{"compound": "near-interfacial As vacancy in the HfO2/GaAs(001) heterostructure (Ga-terminated substrate)", "system": "interface 1 (HfO2 on the upper cation-terminated (001) face of GaAs), 7.6 Å into GaAs, bonded to 4 Ga", "method": "r2SCAN meta-GGA", "remark": "one site in one model; one charge is only metastable; the same calculation in HSE06 missed its lab check", "ε(+3/+2) − E_VBM, GaAs [eV]": -0.25, "ε(+3/+1) − E_VBM, GaAs [eV]": -0.43, "ε(+2/+1) − E_VBM, GaAs [eV]": -0.61}
{"compound": "Ga dangling bond (backed by two As and one O) with Si in place of the Ga near the interface of Al2O3 on Ga-terminated GaAs(001)", "system": "0.7 Å into GaAs from interface 1 (cation-terminated top (001) face of GaAs, in contact with Al2O3)", "method": "TASK", "remark": "one site in one model; one charge is only metastable; the same calculation in HSE06 missed its lab check", "ε(0/-1) − E_VBM, GaAs [eV]": 2.44}
{"compound": "As vacancy near the heterointerface of Al0.25Ga0.75As grown pseudomorphically on GaAs(001)", "system": "interface 1, 3.5 Å into GaAs, 4×Ga coordination", "method": "HISS", "remark": "one site in one model; a metastable level in HSE06; the defect moves or rebonds away from this site; not converged with the cell's size; the same calculation in HSE06 missed its lab check", "ε(-1/-2) − E_VBM, GaAs [eV]": 1.26, "ε(-2/-3) − E_VBM, GaAs [eV]": 0.81}